Simulation summary

Compound & Symmetry & Functional & Remark & Result \\
\hline
Hg2CdBeTe4 & I-4 & GGA-PBEsol & - & hole mass (harmonic mean over directions) 0.107 m_e; shear modulus (Hill average) 18.32 GPa; Young's modulus (Hill average) 48.50 GPa; highest zone-centre vibration of the computed cell 430.4 cm⁻¹; energy of mixing from BeCd3Te4 and BeHg3Te4 in the I-42m structure 1.001 meV/atom; Poisson's ratio (Hill average) 0.323 \\
Li4K2AsSb & Pmm2 & r2SCAN meta-GGA & - & hole mass (harmonic mean over directions) 0.407 m_e \\
SnCaO2 & Pmmn & WC & - & hole mass (harmonic mean over directions) 0.819 m_e \\
HfKCsF6 & P312 & GGA-PBEsol & doubtful & hole mass (harmonic mean over directions) 3.275 m_e \\
InScMo2O8 & P-3m1 & r2SCAN meta-GGA & - & hole mass (harmonic mean over directions) 1.624 m_e \\
HgNa2SiSSe3 & Cm & r2SCAN meta-GGA & doubtful & hole mass (harmonic mean over directions) 0.947 m_e \\
HgCd3BeTe5 & P1 & HSE06 hybrid DFT & - & hole mass (harmonic mean over directions) 0.225 m_e; energy of mixing from BeCd4Te5 and BeHg4Te5 in the I-4 structure 1.140 meV/atom \\
SnCu2MgTeSe3 & Cm & AK13 & - & hole mass (harmonic mean over directions) 0.436 m_e \\
TaBa2CsO5 & Immm & GGA-PBEsol & - & hole mass (harmonic mean over directions) 2.162 m_e; shear modulus (Hill average) 39.93 GPa; Young's modulus (Hill average) 104.3 GPa; Poisson's ratio (Hill average) 0.306; longitudinal speed of sound in a polycrystal 4.536 km/s \\
Al4GaPAs4 & Imm2 & r2SCAN+D3(BJ)-ATM+SOC & - & hole mass (harmonic mean over directions) 0.262 m_e \\
ScAg2F5 & Immm & GGA-PBEsol & - & hole mass (harmonic mean over directions) 2.761 m_e \\
BiIr4Hf4Sb3 & P-43m & HSE06 hybrid DFT & - & hole mass (harmonic mean over directions) 0.256 m_e; energy of mixing from HfIrSb and HfIrBi in the F-43m structure 1.920 meV/atom \\